Calculated properties

[DFT (r2SCAN)] Co at the (21-31) twin boundary in hcp Ru, most stable site, one solute atom per 0.93 nm²: nearest Ru neighbor distance of the Co solute = 2.33 angstrom, Q_Bader(Co solute) = 0.16 e, Hirshfeld magnetic moment of the Co solute = 1.57 Bohr magnetons, Co solute Voronoi volume = 13.2 Å³